Simulation summary

Task: estimate the r2SCAN with HSE06 band edges result for Mg substituting for Y in M'-YTaO4.
Answer: unpaired electrons (charge +3) 0.00, unpaired electrons (charge +2) 1, unpaired electrons (charge +1) 0.00, unpaired electrons (charge 0) 1 and unpaired electrons (charge -1) 0.00

Q: What does r2SCAN with HSE06 band edges give for interstitial O in Li4SeO5 (C2/c)?
A: The unpaired electrons (charge +2) is 0.00, the unpaired electrons (charge +1) is 1, the unpaired electrons (charge 0) is 0.00, the unpaired electrons (charge -1) is 1 and the unpaired electrons (charge -2) is 0.00.

Task: estimate the r2SCAN with HSE06 band edges result for a missing S atom in monoclinic Y3ONS2 (C2/m) (4i position, fractional coordinates 0.22, 0, 0.15) (remark: further charges may be stable).
Answer: unpaired electrons (charge +2) 0.00, unpaired electrons (charge +1) 1 and unpaired electrons (charge 0) 0.00

Task: estimate the r2SCAN with HSE06 band edges result for a missing Se atom in orthorhombic KCuZrSe3 (Cmcm) (8f site, fractional coordinates 0, 0.38, 0.55) (remark: further charges may be stable).
Answer: unpaired electrons (charge +2) 0.00 and unpaired electrons (charge +1) 1

Task: estimate the r2SCAN+rVV10 with HSE06 band edges result for a missing Zr atom in monoclinic ZrS3 (P21/m) (remark: further charges may be stable).
Answer: unpaired electrons (charge +1) 1, unpaired electrons (charge 0) 0.00, unpaired electrons (charge -1) 1 and unpaired electrons (charge -2) 0.00

Task: estimate the r2SCAN with HSE06 band edges result for a missing B atom in YAB (YAl3(BO3)4) (R32) (9e Wyckoff site, (x, y, z) = (0.56, 0, 0.5)) (remark: further charges may be stable).
Answer: unpaired electrons (charge +2) 1, unpaired electrons (charge +1) 0.00, unpaired electrons (charge -1) 0.00, unpaired electrons (charge -2) 1 and unpaired electrons (charge -3) 0.00

Task: estimate the r2SCAN with HSE06 band edges result for W substituting for Ta in monoclinic LiTa3O8 (C2/c) (4e Wyckoff site, (x, y, z) = (0, 0.67, 0.25)).
Answer: unpaired electrons (charge +1) 0.00, unpaired electrons (charge 0) 1, unpaired electrons (charge -1) 2 and unpaired electrons (charge -2) 3

Q: What does r2SCAN+rVV10 with HSE06 band edges give for Zr substituting for Sc in monoclinic Rb2YScTe4 (P2/m)?
A: The unpaired electrons (charge +1) is 0.00, the unpaired electrons (charge 0) is 1 and the unpaired electrons (charge -1) is 2.

Task: estimate the r2SCAN with HSE06 band edges result for Mg substituting for Y in monoclinic YScO2Se (P21/m) (remark: further charges may be stable).
Answer: unpaired electrons (charge 0) 1 and unpaired electrons (charge -1) 0.00

Q: What does r2SCAN+rVV10 with HSE06 band edges give for interstitial Li in BiO(IO3) (Pca21) (remark: further charges may be stable)?
A: The unpaired electrons (charge +1) is 0.00 and the unpaired electrons (charge 0) is 1.

Q: What does r2SCAN+rVV10 with HSE06 band edges give for F substituting for O in monoclinic SrSeO3 (P21/c) (4e Wyckoff site, (x, y, z) = (0.1, 0.66, 0.6))?
A: The unpaired electrons (charge +1) is 0.00, the unpaired electrons (charge 0) is 1 and the unpaired electrons (charge -1) is 0.00.

Task: estimate the r2SCAN with HSE06 band edges result for antisite Ge on the Li sublattice in tetragonal Li2CaGeO4 (I-42m).
Answer: unpaired electrons (charge -3) 0.00

Task: estimate the r2SCAN with HSE06 band edges result for a Se interstitial in orthorhombic CdBeSe2 (Pna21).
Answer: unpaired electrons (charge +2) 0.00, unpaired electrons (charge +1) 1, unpaired electrons (charge 0) 0.00 and unpaired electrons (charge -2) 0.00

Task: estimate the r2SCAN+rVV10 with HSE06 band edges result for F substituting for Cl in triclinic NbSe2Cl2 (P-1) (2i position, fractional coordinates 0.16, 0.99, 0.78) (remark: further charges may be stable).
Answer: unpaired electrons (charge +1) 1 and unpaired electrons (charge 0) 0.00

Q: What does r2SCAN with HSE06 band edges give for N on O's site in ZrOS (P213)?
A: The unpaired electrons (charge 0) is 1 and the unpaired electrons (charge -1) is 0.00.

Q: What does r2SCAN with HSE06 band edges give for S substituting for F in hexagonal BaZn(CO3)F2 (P63/m) (remark: further charges may be stable)?
A: The unpaired electrons (charge +3) is 0.00, the unpaired electrons (charge +1) is 0.00, the unpaired electrons (charge 0) is 1 and the unpaired electrons (charge -1) is 0.00.